DFT results

We ran r2SCAN meta-GGA on ThAu2Al2 (P4/nmm, no. 129) and found that its plasma energy ħω_p is 4.6 eV, its vF,rms is 0.68 ×10⁶ m/s, its Allen–Dynes logarithmically averaged phonon energy is 11 meV, its Allen–Dynes root-mean-square phonon frequency ω2 is 18 meV, its Eliashberg function moment 2∫ω α²F(ω) dω is 100 meV² and its energy below which phonons contribute 50% of the EPC constant λ is 9.7 meV.